* columbite titanium(IV) oxide: vdW-DF-cx (remark: doubtful) mean electron mass 2.07 electron masses [expt.: TiO2 (anatase, I41/amd): electron mass 1 m_e (single crystal)]
* rocksalt zinc monoxide in Fm-3m, (001) biaxial strain, ε = -1.6%: GLLB-SC mean electron mass 0.23 electron masses [expt.: unstrained ZnO (P63mc): electron mass 0.28 m_e (density-of-states)]
* KScTi2O6 in Pmm2: GGA-PBEsol (remark: doubtful) mean electron mass 1.35 electron masses
* bridgmanite (magnesium metasilicate), uniaxial [100] strain of +1.5%: GGA-PBEsol mean electron mass 0.43 electron masses
* ordered AlAs0.5Sb0.5 in P-4m2: GGA-PBEsol mean electron mass 0.13 electron masses
* BAl5As6 in Pmm2: GGA-PBEsol mean electron mass 0.32 electron masses
* zinc telluride, (001) biaxial strain, ε = +3.6%: LDA mean electron mass 0.08 electron masses [expt.: unstrained ZnTe (F-43m): electron mass 0.124 m_e]
* Pb3HfTi2O9 in P4/mmm: AM05 mean electron mass 0.73 electron masses